{"formula": "Zn3Be2SSe4", "sg": "Cm, no. 8", "case": "(010) surface, 7.6-Å-thick slab", "xc": "HISS", "electron affinity [eV]": 2.8}